Simulation summary

wurtzite GaN (space group P6₃mc), vacancy on the Ga sublattice neighboring N-site F, charge +2, spin 3/2, about Cs symmetry, nucleus: N with 3 Ga at 1.93 to 1.94 Å, with the most spin, mean of 3 alike by PBEsol on HSE06 geometries (remark: a state with opposed spins is lower; the ground state is unsure) → isotropic hyperfine parameter A_iso of ¹⁴N 7.70 MHz, nitrogen-14 anisotropic hyperfine parameter (A∥ − a)/2 10.1 MHz, ¹⁴N NQCC 2.84 MHz, spin density integrated over the atom's Voronoi cell 0.698 electrons
gaseous Y(triaz)3, triaz: 1,3-diisopropyltriazenido by PBE0-D3(BJ) → d(Y-N), centre to ligand 2.353 angstrom, IAO partial charge of the central Y atom 1.23 e, atoms-in-molecules (AIM) charge of the central Y atom 2.24 e
a-InGaZnO₄ obtained at a quenching rate of 270 K ps⁻¹, O atom (bonded to 3 In and 1 Zn; 3.53 Å from the defect) at interstitial H (charge -1; as a hydroxyl; nearest metals Zn at 2.5 Å, In at 2.5 Å, In at 2.7 Å, Zn at 2.7 Å and Zn at 2.8 Å) by HSE06 on r2SCAN geometries (remark: such values missed their lab check; a learned potential made the glass; the structure isn't a minimum in HSE06; it may ionize in a larger cell; metals trap two of the electrons, and in HSE06 such forms are almost never as stable as charge +1; includes a lasting rearrangement of the glass) → ¹⁷O C_Q 2.62 MHz
H⁻ formation from gaseous PdH₂ by electron-induced ion-pair dissociation, leaving PdH⁺ by r2SCAN-D4//ωB97X-D3(BJ) (remark: not checked against measurements; a species has a lower, rearranged form) → thermochemical threshold Eth(0 K) 9.53 eV
amorphous 2:1:3 indium-gallium-zinc oxide, O atom (neighbours Zn at 2.01 Å (which has 4 O), In at 2.19 Å (6 O), In at 2.21 Å (6 O), In at 2.23 Å (6 O)), defect-free, quenched sample 1 by LAK ΔSCF on r2SCAN geometries (remark: not checked against measurements; a learned potential made the glass) → O 1s core-level binding energy shift relative to the O average in the defect-free film -0.13 eV
elementary step COH* + * → CO* + H* on tetragonal WSi₂(112) with Si termination by harmonic transition-state theory on optB88-vdW//rev-vdW-DF2 (remark: the same calculation in rev-vdW-DF2 missed its lab check on barriers; a lower minimum than the products' lies just after the saddle) → log10 of the site-normalized backward rate constant in s⁻¹ at unit coverages, 300 °C 1.2
electron-attachment-induced cleavage of vapor-phase OsOF₃ into neutral OsF₃ and the atomic oxygen anion by PBE0-D3(BJ)//ωB97X-D3(BJ) (remark: not checked against measurements) → thermochemical threshold Eth(0 K) 3.88 eV
CH₃C(CH)CH₂(a) → CH₂C(CH)CH₂(a) + H(a) on RhAl(110)-Al/Rh by RPBE//rev-vdW-DF2 (remark: not checked against measurements) → reaction energy with each species adsorbed separately 0.57 eV
rupture of the Si–N linkage of Si(NH₂)F₂–NHSiH₃ (a molecular model of silicon nitride) on reaction with the F⁻ ion in water, 3 further explicit waters, etchant at 1 mol/L, associative path by ωB97M-V/SMD//B3LYP-D4 (remark: this method missed its lab check) → electronic energy of the third intermediate (an adduct) with respect to the isolated reactants -100.4 kJ mol⁻¹, electronic energy of the fourth transition state relative to the separated reactants (Si-F forms) -59.6 kJ/mol, ΔEel for separated reactants → Int4 (adduct) -110.5 kJ mol⁻¹, electronic energy of the fifth transition state relative to the separated reactants (H transfer) -80.3 kJ/mol, electronic energy ΔE of intermediate 5 (adduct) with respect to the free reactants -85.3 kJ mol⁻¹, electronic energy of the sixth transition state relative to the separated reactants (H transfer) -70.3 kJ/mol
SiI₃OCH(CH₃)₂* on TiSi₂(131) (C54 phase, Si/Ti termination, cell with a < b < c) by rev-vdW-DF2 (remark: an adsorbate has partly split; some starts fell apart, so it may be short-lived) → internal O-Si bond length of the adsorbate 1.75 angstrom, largest Si-I bond length inside the adsorbate 3.02 angstrom
organosilicate glass (SiCOH) with one methyl group to each Si (modelled as Si22C22O33H66), one He atom, at one cell's bottleneck, in a ring of 14 Si and 14 O atoms, centred 1.59 Å from the nearest atom of the undisturbed glass, closest contact He to H 2.17 Å by rev-vdW-DF2 on r2SCAN+rVV10 geometries (remark: not checked against measurements; the glass is a bond-switching model) → Ea for permeation (highest transition state on the easiest route through the glass vs. the free gas) 0.27 eV, diffusion barrier (highest point on the lowest-barrier path through the glass, relative to the lowest-energy site) 0.30 eV
c-In₂O₃, In-site Zn, C2-symmetric In site, charge -1, no free-carrier scattering, 1e20 defects/cm³ by PBEsol (partly with r2SCAN force constants) + T-matrix and Boltzmann transport (remark: the same calculation in r2SCAN missed its lab check on dopants that give free carriers; the defect's scattering is probably a little low) → κ_lat at 300 K with boundary scattering (L = 20 nm) 3.52 W/(m K), κ_lat at 300 K with boundary scattering (L = 100 nm) 5.88 W/(m K), κ_lat at 300 K with boundary scattering (L = 1000 nm) 9.86 W/(m K)
bare (0001) face of ruthenium, reaction Hf(MeCp)2Me(OMe) → C14H19HfO* + H* (by C-H scission; Hf(MeCp)2Me(OMe) = methoxo(methyl)bis(methylcyclopentadienyl)hafnium) at a full inhibitor layer of trimethoxy(propyl)silane (bound by Si(nPr)(OMe)3 → SiC6H15O3* + ½ H2; 1.9 per nm²), less one molecule per cell,, 1.57 nm² cell, gas at 10 Pa by transition-state theory on optB88-vdW//r2SCAN+rVV10 (remark: not checked against measurements; an unconfirmed saddle; assumes that the H is carried off; other bonds change too; with estimated vibrations) → log10 of the net rate per site in s⁻¹ at 150 °C, ignoring competing reactions -0.2, log10 of the net rate per site in s⁻¹ at 250 °C, ignoring competing reactions 1.6, log10 of the net rate per site in s⁻¹ at 350 °C, ignoring competing reactions 0.7
monolayer MoS2, after adsorbing 2.9 O per nm², 1.40 nm² cell by r2SCAN+rVV10 (remark: this coverage is unstable against its neighbours, or a lower structure was missed) → average Bader charge, before surface modification, on surface S atoms that receive 1 added O -0.66 e, mean net atomic charge (Bader) after modification, surface S with 1 added O neighbours 0.56 e, average backbond length to Mo before the modification for surface S bound to 1 of the added O (intact backbonds only) 2.403 angstrom, post-modification average S–Mo back-bond distance (unbroken bonds) at surface S sites with 1 added O 2.373 angstrom
CO2 adsorbed on β-Si3N4(0001) with 6.0 OH and 6.0 NH per nm², coverage 0.67 per nm², intact by r2SCAN+rVV10 (remark: the surface is metastable, as it has a lower form) → surface preparation energy (distortion to the adsorption geometry) 0.02 eV, deformation energy of the adsorbate 0.00 eV, interaction energy of the deformed adsorbate and surface -0.33 eV, dispersion component of the adsorption energy from the nonlocal correlation functional -0.13 eV, change in zero-point energy upon adsorption 0.02 eV, highest harmonic wavenumber of the adsorbate 2412 1/cm
ZrO₂(1̄11) (monoclinic, fluorinated surface, 18.0 F/nm²), reaction ZrBr4* → Zr vacancy + ZrBr4(g) at a top Zr atom (originally bonded to already come out onto the surface, 6.4 Å from its site, and has 6 F), in a rebuilt form of the surface, 1.33 nm² cell by ωB97M-V//r2SCAN+rVV10 (remark: not checked against measurements; a state may be metastable; includes a rearrangement of the surface; the surface has many rebuilt forms, and lower ones may exist; the surface is metastable, as it has a lower form) → etch product desorption energy 2.22 eV
cleavage of the AlCl–NiPr₂ bond in gas-phase AlCl(NiPr₂) by ωB97M-V//ωB97X-D3(BJ) (remark: not checked against measurements) → BDE(0 K) 1.64 eV
cyclo[C(O)CCHCHCHCHCHCH] adsorbed on Cu(111) by RPBE//rev-vdW-DF2 (remark: the same calculation in rev-vdW-DF2 missed its lab check) → E_form (ref. H₂O(g), CH₄(g), H₂(g)) 13.73 eV
Mn at the coincidence interface of Cu(111) with N-terminated WC-type TaN(0001), substituting on the most open Cu site, one solute atom per 0.66 nm², matched at 4:3 surface cells, rotated by 30°, TaN strained by -0.6% and -0.6% by DFT (r2SCAN) (remark: not checked against measurements; an idealized interface, with no sites tried inside the TaN) → ΔE_seg (bulk Cu substitutional reference, negative = exothermic segregation) 0.00 eV
the reaction Ta(N(CH3)2)N* → TaN* + N(CH3)2* on N-terminated ε-TaN(10-11) by rev-vdW-DF2 (remark: this method missed its lab check) → Ea from the adsorbed reactant 0.75 eV
one Ir atom on a free-standing trigonal-prismatic (1H) MoS₂ monolayer missing two adjacent S atoms from its upper face by HSE06+rVV10 on r2SCAN+rVV10 geometries (remark: the same calculation in r2SCAN+rVV10 missed its lab check) → E_sheet + E_free atom − E_sheet+atom at the most stable site 5.50 eV, most favorable site energy, adatom on the perfect sheet as reference -2.48 eV
arsenic–lutetium neutral-atom pair in isolation, lowest electronic state found, relative to the separate atoms by scalar-relativistic Hartree-Fock (remark: not checked against measurements) → interaction potential at an internuclear distance of 1.4 Å 34.29 eV, interaction potential at an internuclear distance of 1.5 Å 23.14 eV, interaction potential at an internuclear distance of 1.6 Å 15.62 eV, interaction potential at an internuclear distance of 1.8 Å 6.526 eV, interaction potential at an internuclear distance of 2 Å 1.979 eV, interaction potential at an internuclear distance of 2.2 Å 0.005 eV
LuAl₂ (space group Fd3̄m), vacancy on the Lu sublattice by RPBE + dilute-defect thermodynamics (remark: not checked against measurements) → effective defect formation energy in the stoichiometric compound at low temperature 1.70 eV
AlNi₃ (space group Pm3̄m), bound B–vacancy pair, with the vacancy on the Al site,, B next to 8 Ni, including the vacancy's formation, B taken from α-rhombohedral B, removed Al referred to the pure element by r2SCAN+rVV10 on rescaled r2SCAN geometries (remark: not checked against measurements; run without spin, though r2SCAN would give the crystal moments) → solution energy E_sol excluding zero-point energy 2.49 eV
wurtzite ZnO with Be on 16.7% of the cation sites, stress-free, one quasi-random Zn40Be8O48 cell by DFT (LDA) (remark: not checked against measurements) → longitudinal acoustic velocity along c (open circuit) 6.96 km s⁻¹
Al(CH₃)ClF(a) → Al(CH₃)Cl(a) + F(a) on the Al-terminated (110) face of Al₃Ta by optB88-vdW//rev-vdW-DF2 (remark: this method puts whole depositions too far uphill) → reaction energy with each species adsorbed separately 0.73 eV
decomposition of surface-bound RuH(PF₃) to Ru(PF₃)* and H* on Ru/Si-terminated CsCl-type RuSi (110) by harmonic transition-state theory on optB88-vdW//rev-vdW-DF2 (remark: the same calculation in rev-vdW-DF2 missed its lab check on barriers) → log10 of the rate constant of the forward reaction in s⁻¹ at 200 °C 7.5, log10 of the rate constant of the forward reaction in s⁻¹ at 300 °C 8.5, log10 of the rate constant of the forward reaction in s⁻¹ at 400 °C 9.3, log10 of the site-normalized backward rate constant in s⁻¹ at unit coverages, 300 °C 12.2
HfI4 adsorbed on bare RuAl(110), coverage 1.00 per nm², intact by r2SCAN+rVV10 (remark: this method missed its lab check; partly dissociated, with a bond stretched by over 18%) → binding energy to the surface (negative if bound) -5.26 eV
Si (space group Fd-3m), Nb on Si's site at the Frank partial of vacancy type, Burgers vector 1/3⟨111⟩, line along ⟨110⟩, fault plane (111), core structure: 5/7 ring, with every atom fourfold, one defect per 15.4 Å of line by HSE06 on r2SCAN geometries (remark: not checked against measurements) → thermodynamically stable defect charge state at the core, midgap Fermi level 0.00 e, most stable charge state in the bulk with the Fermi level at mid-gap 0.00 e, charge transition level ε(+1/0) at the dislocation core, relative to the bulk VBM 0.29 eV, (+1/0) transition level above the bulk valence band maximum for the defect in bulk material 0.40 eV, (0/-1) transition level above the bulk valence band maximum for the defect in bulk material 0.66 eV
gaseous OsO2F⁻, singlet, anion of: fluorodioxoosmium by ωB97M-V//ωB97X-D3(BJ) → singlet–triplet splitting ΔEST (triplet minus singlet, no ZPE) 0.43 eV
amorphous 1:3:2 indium-gallium-zinc oxide, Zn atom (bonded to 4 O at 1.85 to 2.20 Å), defect-free, quenched sample 7 by HSE06 on r2SCAN geometries (remark: such values missed their lab check; a learned potential made the glass) → C_Q (e²qQ/h) of ⁶⁷Zn 30.4 MHz
adsorbate-free Ir (111) facet, surface Ir atom (bonded to 9 Ir, and to O of the adsorbate; level with the adsorbate-free surface's top heavy atom) beside intact adsorbed SO2, coverage 0.98 per nm² by r2SCAN ΔSCF on r2SCAN+rVV10 geometries → Ir 4f7/2 binding energy (referenced to the Fermi level, calibrated to one measured line) 60.65 eV, ΔBE(Ir 4f7/2) vs. the substrate peak -0.16 eV, initial-state contribution to the Ir 4f7/2 core-level shift relative to the substrate peak -0.20 eV, Ir 4f7/2 XPS shift due to final-state effects, measured from the substrate's own peak 0.04 eV